Computed values

Formula; Symmetry; Method; Elastic constant C13 [GPa]; Elastic constant C33 [GPa]; Elastic constant C44 [GPa]
tungsten phosphide (WP); #187; optB88-vdW; 160.5; 495.9; 160.4